[binary-encounter-Bethe (BEB) theory on G0W0 levels//ωB97X-D3(BJ)] gaseous NH2Br, name: bromoamine (remark: not checked against measurements): total electron ionization cross section at 12 eV = 0.395 Å², total electron ionization cross section at 15 eV = 1.33 Å², total electron ionization cross section at 20 eV = 2.95 Å², total electron ionization cross section at 30 eV = 5.09 Å², total electron ionization cross section at 50 eV = 6.75 Å², total electron ionization cross section at 70 eV = 7.01 Å²
[hybrid DFT (HSE06)] HfZrO4 (Pc), Al on Hf's site next to N on O's site, polar orthorhombic phase, Hf and Zr in alternate (001) planes, charge +1, spin 1/2, on the O site with 2 Hf and 1 Zr at a mean 2.11 Å, about C1 symmetry, nucleus: O with 1 N at 1.40 Å, 1 Hf at 2.15 Å and 1 Zr at 2.29 Å, 1.4 Å from the atom with the most spin: smallest-magnitude principal value of the ¹⁷O hyperfine tensor = 9.14 MHz, ¹⁷O HFC principal value A_ii (second largest in magnitude) = 12.9 MHz, ¹⁷O principal hyperfine coupling constant (largest in magnitude) = -46.7 MHz, core spin-polarisation contribution to A_iso(¹⁷O) = 13.3 MHz
[transition-state theory on r2SCAN+rVV10 with rev-vdW-DF2's prefactor] single O atom adsorbed on the pristine β-Mo2N(001) surface (remark: this method missed its lab check on barriers; the slab's magnetism may be an artefact): hopping rate per path in the second easiest direction at 25 °C = 18000 s⁻¹, hopping rate per path in the second easiest direction at 100 °C = 1e+06 s⁻¹, hopping rate per path in the second easiest direction at 250 °C = 1e+08 s⁻¹, hopping rate per path in the second easiest direction at 400 °C = 1.3e+09 s⁻¹
[DFT (PBEsol)] adsorbate-free Ir(111), band of the symmetric Ir-N stretch of N bonded to two C and two Ir (mixed with the motion of the slab's own bonds; one mode per cell) at the reacting site before the step NMe2* + H* → HNMe2 (earlier: HNMe2 dissociates at a bond to H), 1.0 nm² per periodic cell (remark: such values missed their lab check in r2SCAN+rVV10): harm. freq. = 314 1/cm
[DFT (PBEsol)] adsorbate-free Mo(110), band of the skeletal bend at N bonded to two C and two Mo (mixed with the rock of CH3 bonded to N; symmetric Mo-N stretch of N bonded to two C and two Mo; one mode per cell) at the reacting site before the step NMe2* → NMe* + CH3* (earlier: NMe2 is adsorbed alone), 1.1 nm² per periodic cell (remark: not checked against measurements): integrated IR absorption intensity per cell, polarised along the surface normal = 0.0 km/mol
[RPBE//rev-vdW-DF2] TaCl4 on Al-terminated Al3Ta(110) with 4.3 I atoms per nm² preadsorbed, slab cell with a surface area of 1.4 nm² (remark: the same calculation in rev-vdW-DF2 missed its lab check on clean surfaces; the layer rearranges into a higher form than its reference, and a lower one may exist; an adsorbed state may be short-lived; the program warned about an electronic state): E_ads − E_ads(clean surface), positive if weaker = 2.78 eV
[optB88-vdW//rev-vdW-DF2] reaction Co(iPr-amd)2* → Co(CH3CH(CH3)NC(CH2)NCH(CH3)CH3)(iPr-amd)* + H* on Si-terminated CoSi2(111) precovered with 2.0 N(CH3)2 per nm², 1.49 nm² cell, iPr-amd: N,N'-diisopropylacetamidinate (remark: the same calculation in rev-vdW-DF2 missed its lab check on clean surfaces' barriers; the clean surface was searched harder than the layer; it binds differently on the clean surface): transition-state destabilization relative to the clean surface, both energies referenced to the gas (positive = less stable) = 1.31 eV
[DD-r2SCAN] bixbyite In2O3 (Ia-3, #206), N at an interstitial site, N↑ − N↓ equivalent to 0 μB at q = +3 and 1 μB at q = +2: mass-weighted displacement ΔQ between charge states +3 and +2 = 4.35 amu^½ Å, largest single-atom relaxation between charge states +3 and +2 = 0.58 Å
[r2SCAN molecular dynamics] GaN(0001) covered with ¾ Cl per top-layer Ga, one impact of a neutral 25 eV Kr atom, θ = 0° from the surface normal, impact parameter b = 1.42 Å (Cl, height 1.8 Å) and 0.16 Å (Ga, depth 0.1 Å), T_slab = 0 K, depth = 0 at the topmost host atom, negative above (remark: one trajectory, not a mean): potential energy gained by the system at time 1.3 fs = -0.03 eV, potential energy gained by the system at time 9.8 fs = 0.06 eV, potential energy gained by the system at time 18.4 fs = 0.84 eV, potential energy gained by the system at time 27.1 fs = 3.55 eV, potential energy gained by the system at time 38.2 fs = 6.14 eV, potential energy gained by the system at time 51.4 fs = 7.97 eV
[PBEsol on r2SCAN geometries] Zr (P63/mmc), Sb migration by the vacancy mechanism, on Zr's site, paired with a vacancy of Zr (remark: not checked against measurements): E_m in the (001) plane = 1.07 eV, upper-bound activation energy for migration in three dimensions = 1.29 eV, highest transition-state energy among the impurity hops, referenced to the ground-state impurity–vacancy complex = 1.07 eV, impurity–vacancy binding energy (positive if attractive) = 0.20 eV
[LAK on r2SCAN geometries] a-In–Ga–Zn–O with cation ratio In:Ga:Zn = 1:3:6, O atom (bonded to 1 In, 2 Ga and 1 Zn; 3.05 Å from the defect) at interstitial H (charge +1; as a hydroxyl; nearest metals Zn at 2.3 Å, Zn at 2.4 Å, Zn at 2.5 Å, Zn at 2.6 Å and In at 2.8 Å) (remark: such values missed their lab check; a learned potential made the glass; includes a lasting rearrangement of the glass): ¹⁷O quadrupole coupling C_Q (eQV_zz/h) = -2.45 MHz
[hybrid DFT (HSE06)] Al0.25Ga0.75N capped with Si3N4 on its polar surfaces, Ga atom (bonded to 3 N at 1.87 Å; 2.4 Å from the defect's centre; 5.7 Å into the Al0.25Ga0.75N from the interface at the metal face (0001) of Al0.25Ga0.75N) at an N vacancy (charge +3; 5.8 Å into the Al0.25Ga0.75N from the interface at the N face (000-1) of Al0.25Ga0.75N) in a stack (remark: one small model of the interface): ground-state intrinsic atomic orbital (IAO) charge on the gallium atom = 0.89 e
[TASK on r2SCAN geometries] GaN in the P63mc structure containing 6.1×10²⁰ boron impurities per cubic centimeter on 1.39% of the gallium lattice positions, periodic charge-neutral doping, pristine r2SCAN lattice constants, SOC not included (remark: not checked against measurements): rms electron–impurity matrix element times supercell volume at momentum transfer 0.40 Å⁻¹, 0.65 eV from the band edge = 34 eV Å³
[r2SCAN on HSE06 geometries] Si2N2O (Cmc21, #36), complex of B replacing Si and a N-on-O antisite defect, charge +1, spin 1/2, about C1 symmetry, nucleus: O with 2 Si at 1.60 to 1.64 Å, 4.02 Å from the atom with the most spin: e²qQ/h for ¹⁷O = -5.14 MHz, Voronoi atomic spin population ρ = 0.007 electrons
[DFT (PBEsol)] hydroxylated α-cristobalite SiO2(101) (single silanols, 4.9 OH/nm²), band of the bend of OH bonded to Hf and O (the higher in wavenumber of 2 such; one mode per cell) at the reacting site after the step O-HfCl3* + H2O2 → O-HfCl2(OOH)* + HCl (earlier: HfCl4 binds at O-H and loses Cl as HCl), 1.6 nm² per periodic cell (remark: not checked against measurements; the product may have lower forms; rough, from few k-points): total in-plane IR intensity per cell (both components added) = 37 km/mol
[hybrid DFT (HSE06)] β-Ga2O3 (C2/m, #12), complex of Ca replacing Ga and a missing O atom, O site: 3-fold Ga coordination, mean distance 1.91 Å, Ga site: 6-fold O coordination, mean distance 2.00 Å, net moment 1 μB (q = +2) and 0 μB (q = +1), metastable geometry for q = +2 (remark: from an extrapolated curve; such barriers missed their lab check, and real ones can be far lower): Marcus barrier for conduction-band electron capture by the +2 charge state = 1.81 eV
[ωB97X-D3(BJ)] the gas-phase protolysis MoOCl3 + HN(CH3)2 → MoO(N(CH3)2)Cl2 + HCl: Mo-N distance (new bond, first product) = 1.88 Å, Mayer bond index for the Mo-N bond formed in the first product = 1.13, first product's Hirshfeld charge on molybdenum = 0.73 e, new H–Cl bond length in the second product = 1.28 Å, Mayer bond order of the second product's new hydrogen–chlorine bond = 0.99
[transition-state theory on ωB97M-V//PBE0-D3(BJ) with Lindemann falloff] gas-phase reaction BH2N(C(CH3)(NCH(CH3)2))(CH(CH3)2) → CH3CH(CH3)NC(CH3)NC(CH3)CH3 + BH3 (remark: this method missed its lab check on main-group rates; the saddle lies below the separated products): lg(k_upper / s⁻¹) at 300 °C, 100 Pa of N2 = -2.7
[DD-PBE0 on HSE06 geometries] HfO2 (Pca21, #29), complex of La replacing Hf and Y replacing Hf, charge -1, spin 1/2, about C1 symmetry, nucleus: La with 8 O at 2.29 to 3.08 Å, part of the defect, 2.29 Å from the atom with the most spin (remark: this charge is never the stable one; the electron may be partly the host's own): Voronoi atomic spin population ρ = 0.035 electrons
[rev-vdW-DF2] adsorbate-free Ru(0001), band of the antisymmetric Ru-O stretch of O bonded to C and three Ru (mixed with the skeletal bend at Ru bonded to O and 9 Ru; 2 modes per cell) at the reacting site before the step OMe* → H2C=O* + H* (earlier: OMe is adsorbed alone), 1.0 nm² per periodic cell (remark: not checked against measurements): integrated IR absorption intensity per cell, polarised along the surface normal = 0.1 km/mol
[DFT (PBEsol)] OH-terminated Si(111) (one OH per surface Si atom), band of the O-H stretch of OH bonded to Si (5 modes per cell) at the reacting site before the step O-H* + MoO2Cl2 → O-MoO2Cl* + HCl, 1.2 nm² per periodic cell (remark: not checked against measurements; an idealized termination; rough, from few k-points): total in-plane IR intensity per cell (both components added) = 310 km/mol
[r2SCAN-D4/SMD//B3LYP-D4] the aqueous cleavage of the Si-O bond of Si(OSiH3)(OH)2-OH (a cluster model of SiO2) by H3PO4 with H3O⁺, 3 further explicit waters, etchant at 1 mol/L, its parts already together, associative path (remark: this method missed its lab check; the change with temperature is unreliable): log10 of the Eyring rate constant per bond (s⁻¹) at 80 °C and 1 M preassociated etchant = 1.3, log10 of the Eyring rate constant per bond (s⁻¹) at 160 °C and 1 M preassociated etchant = 1.5
[DFT (r2SCAN)] S transport along the Σ9 (221) symmetric [1-10]-tilt grain boundary in face-centered cubic Rh (remark: this method missed its lab check): energy difference between substitutional S and the most stable state of S there = 0.31 eV, ΔE(S_Rh–V_Rh) vs. the lowest-energy S configuration there = 1.09 eV, energy of interstitial or interstitialcy S above the most favourable S configuration there = 0.00 eV
[hybrid DFT (HSE06)] C vacancy with added 2 H near the interface of nitrided SiO2 on the polar faces of 4H-SiC, depth 3.8 Å into 4H-SiC measured from interface 1, the (0001) Si face of 4H-SiC facing nitrided SiO2 (remark: one site in one model): total spin moment in charge state -1 = 1 μB, largest atomic Hirshfeld spin population, on Si, charge state -1 = 0.16 μB
[B2GP-PLYP-D3(BJ)//ωB97X-D3(BJ)] gas-phase dissociative ionization e⁻ + Hf(vinyl)(NMe2)3 → Hf(vinyl)(NMe2)2⁺ + NMe2 + 2 e⁻ (remark: not checked against measurements): thermochemical onset at 0 K = 9.62 eV
[hybrid DFT (HSE06)] h-BN (P63/mmc), C on N's site next to Si on B's site, at the measured lattice, charge +1, spin 1/2, about Cs symmetry, nucleus: C with 2 B at 1.51 Å and 1 Si at 1.74 Å, part of the defect and with the most spin: carbon-13 contact hyperfine coupling = 39.9 MHz, dipolar part of the ¹³C hyperfine interaction, (A∥ − A_iso)/2 = 59.6 MHz, Voronoi atomic spin population ρ = 0.656 electrons, s-orbital spin population in the atom's PAW sphere = 0.017 electrons, local p-channel spin population (PAW-sphere projection) = 0.332 electrons
[r2SCAN with semicore states] Ga-Zn-O in the amorphous phase (Ga:Zn at. ratio 1:5), Zn atom (bonded to 4 O at 1.91 to 2.17 Å), undefected host, quenched structure no. 7 (remark: such values missed their lab check; a learned potential made the glass): ⁶⁷Zn C_Q = 28.9 MHz
[hybrid DFT (HSE06)] α-Al2O3, complex of Ca replacing Al and La replacing Al, charge 0, spin 1/2, about C1 symmetry, nucleus: Al with 6 O at 1.80 to 1.99 Å, 1.96 Å from the atom with the most spin (remark: the isotropic part lacks core polarization): isotropic component of the aluminum-27 hyperfine interaction = -15.5 MHz, ²⁷Al anisotropic hyperfine constant b (A∥ = a + 2b) = 0.55 MHz
[optB88-vdW//rev-vdW-DF2] Zr(N(CH3)2)Cp adsorbed on Al-terminated D023-ZrAl3(110) (remark: the same calculation in rev-vdW-DF2 missed its lab check): ΔE_form (ref. Zr(s), CH4(g), NH3(g), H2(g)) = 3.95 eV
[DFT (r2SCAN)] ZrO2 (P42/nmc, #137), tetragonal structure, uniaxial tension along [110], other stresses relaxed (remark: on a k-mesh that may miss the band edges; past the first instability in r2SCAN): calculated band-gap energy at 20% tensile elongation = 2.39 eV, calculated band-gap energy at 22.5% tensile elongation = 2.10 eV, calculated band-gap energy at 25% tensile elongation = 1.82 eV, calculated band-gap energy at 27.5% tensile elongation = 1.56 eV, calculated band-gap energy at 30% tensile elongation = 1.30 eV, calculated band-gap energy at 32.5% tensile elongation = 1.04 eV
[DFT (r2SCAN)] V2N (P-31m, #162), O at an interstitial site, lowest-energy site, O coordinated by 6 V and 2 N: net Bader charge of oxygen = -1.33 e, O Bader volume = 8.0 Å³
[RPBE on r2SCAN geometries] Pd2Si (P-62m), Zr migration by the vacancy mechanism, on Pd's site, paired with a vacancy of Pd, rich limits set by the pure elements or spontaneous vacancies, ignoring other compounds (remark: the same calculation in r2SCAN missed its lab check; the whole cell distorts, so it may depend on the cell's size; diffusion in real samples may be far faster): Q with thermal equilibrium vacancies (Pd-rich limit) = 2.63 eV, Q with thermal equilibrium vacancies (Si-rich limit) = 1.64 eV